Calculated properties

[r2SCAN+rVV10] Si(100)-(2×1), with one OH and one H on each dimer, and every OH on the same side of the row, surface Si atom (bonded to H and 2 Si, and to Cl of the adsorbate; 1.5 Å below the adsorbate-free surface's top heavy atom) beside reacted Cl2 (split into 2 × Cl (on Si)), coverage 0.85 per nm² (remark: other products may be lower): bond length Si-H = 1.49 Å, bond length Si-Si = 2.35 Å, bond length Si-Cl (to the adsorbate) = 2.09 Å